Formula & Symmetry & Case & Method & Result \\
\hline
vacancy-ordered double perovskite cesium tellurium bromide & - & - & DFT (r2SCAN) & Hill shear modulus 6.52 GPa; E$_{Hill}$ 16.45 GPa; stiffness matrix element C11 17.94 GPa; stiffness matrix element C12 8.26 GPa; stiffness matrix element C44 7.96 GPa \\
hexagonal Bi$_{2}$Tl & P6/mmm & - & SevenNet-0 (machine-learned potential) & atomic volume 32.6 Å³ per atom \\
tetragonal TiRu$_{4}$W$_{3}$ & I4/mmm & on the lattice of Nb3Ru4Ti & DFT (PBEsol) & mean density of states in a window of roughly ±0.2 eV centred on E$_{F}$ 0.814 states/eV per atom; Hill shear modulus 78.17 GPa; E$_{Hill}$ 212.3 GPa; stiffness matrix element C11 349.4 GPa; stiffness matrix element C12 164.0 GPa; stiffness matrix element C13 224.7 GPa \\
trigonal Al$_{6}$CuIr$_{3}$ & P3m1 & - & hybrid DFT (HSE06) & mean density of states in a window of roughly ±0.2 eV centred on E$_{F}$ 0.315 states/eV per atom \\